First-principles data

At the r2SCAN meta-GGA level, Y3CuAl3Ge2 [P-62m, No. 189] shows a reflectance at a wavelength of 450 nm of 55 %, a reflectance at a wavelength of 550 nm of 50 %, a reflectance at a wavelength of 633 nm of 57 % and a reflectance at a wavelength of 650 nm of 57 %.

At the r2SCAN meta-GGA level, Sc3CuAu2In3 [P-62m, No. 189] shows a reflectance at a wavelength of 450 nm of 45 %, a reflectance at a wavelength of 550 nm of 54 %, a reflectance at a wavelength of 633 nm of 57 % and a reflectance at a wavelength of 650 nm of 58 %.

According to r2SCAN meta-GGA, SrIn2Ga [Amm2] has a reflectance at a wavelength of 450 nm of 68 %, a reflectance at a wavelength of 550 nm of 66 %, a reflectance at a wavelength of 633 nm of 63 % and a reflectance at a wavelength of 650 nm of 63 %.

At the r2SCAN meta-GGA level, VCoNiAl [F-43m] shows a reflectance at a wavelength of 450 nm of 48 %, a reflectance at a wavelength of 550 nm of 55 %, a reflectance at a wavelength of 633 nm of 53 % and a reflectance at a wavelength of 650 nm of 52 %.